Calculated properties

Within DD-RSH-CAM, a Ti substitutional on Si (Ti_Si) in 3C-SiC in F-43m is found to have a minimum Ti–C interatomic distance in charge state 0 of 1.99 Å and a Ti dopant offset from the lattice site at q = 0 of 0.00 Å.